| formula | system | functional | result |
|---|---|---|---|
| a 4-atom Sb cluster on Ir(111) | lowest heaped or upright form | r²SCAN+rVV10 | shortest Sb-Sb distance within the cluster 2.76 Å; shortest distance to a surface Ir atom 2.58 Å; net Bader charge on the cluster 1.43 e; net Hirshfeld spin moment on the cluster 0.0 μB; adhesion energy against the free cluster frozen in this shape (positive if bound) 10.22 eV |
| adsorbed Sb3 cluster on the basal plane of monolayer 1T-HfS$_2$ | energetically best mounded or standing shape | r²SCAN+rVV10 | shortest Sb-Sb distance within the cluster 2.66 Å; shortest distance to a surface S atom 2.53 Å; net Bader charge on the cluster 0.58 e; net Hirshfeld spin moment on the cluster 0.0 μB; adhesion energy against the free cluster frozen in this shape (positive if bound) 0.99 eV |
| antimony cluster (n = 4) on a bare NiAl(110) substrate | most stable horizontal arrangement | r²SCAN+rVV10 | shortest Sb-Sb distance within the cluster 3.08 Å; shortest distance to a surface Ni atom 2.56 Å; net Bader charge on the cluster -0.79 e; net Hirshfeld spin moment on the cluster 0.0 μB; adhesion energy against the free cluster frozen in this shape (positive if bound) 10.14 eV |